Computed values

| Crystal | Symmetry | Method | Direct-transition absorption coefficient α(589 nm) [per μm] |
|---|---|---|---|
| KCaZnF6 | Imma | r2SCAN shifted to the HSE06 gap | 8.7 |